First-principles data

- Ca4HfZr3S12 (space group #6): MACE-MPA-0 (machine-learned potential) lowest Γ-point phonon frequency excluding acoustic modes (imaginary reported as negative) 44.40 cm^-1
- C2H2N2S (space group #62), at 2 GPa: r2SCAN+D3(BJ) lowest Γ-point phonon frequency excluding acoustic modes (imaginary reported as negative) 32.22 cm^-1
- ordered Cs0.5Rb0.5O (space group #15): SevenNet-l3i5 (machine-learned potential) lowest Γ-point phonon frequency excluding acoustic modes (imaginary reported as negative) 33.32 cm^-1
- Ba4Hf3O10 (space group I4/mmm): PBEsol lowest Γ-point phonon frequency excluding acoustic modes (imaginary reported as negative) 49.75 cm^-1